Calculated properties

Crystal  Space group  Method  Result
Pd13Ag3  Amm2, #38  r²SCAN  states at the Fermi level 1.21 per eV per atom
C2H6Zn  P2_1/c, #14  r2SCAN+rVV10 shifted to the HSE06 gap  refractive index at long wavelengths 1.70; electronic permittivity 2.90; refractive index at 589 nm 1.73; birefringence at long wavelengths 0.087; birefringence at 589 nm 0.098; Abbe number 34
Ba2TbWO6  C2/m, #12  r2SCAN+U  mean electron effective mass 0.83 electron masses
TiVB4  Immm, #71  r²SCAN  absorption of a small sphere in water (400 to 700 nm) 15 μm²/μm³; absorption of a small sphere in water (700 to 1350 nm) 5.8 μm²/μm³